Calculated properties

At the rev-vdW-DF2 level, Mo(N(CH3)2)4(NH2) adsorbed on Mo/N-terminated β-Mo2N(001) shows a Bader charge on the adsorbate (net) of -1.07 e, an adsorbate-induced work function change, one adsorbate per 1.62 nm² of -0.78 eV and a highest unscaled harmonic adsorbate frequency ω_max of 3437 cm^-1.

According to RPBE//rev-vdW-DF2, the reaction TiBr4* → TiBr3* + Br* on Si-terminated C54-TiSi2(111) precovered with 8.8 Br per nm² (1.36 nm² surface supercell) (remark: the layer has a lower arrangement that the search missed; the barrier may be too high, as the path starts above the reactants' lowest state; the surface itself rearranges; the layer rearranges into a higher form than its reference, and a lower one may exist; the search may have missed a lower arrangement of the layer; may include a further rebuilding of the surface; the layer is metastable; DFT didn't follow the whole path) has a transition-state energy relative to the gas-phase reactant of 4.11 eV.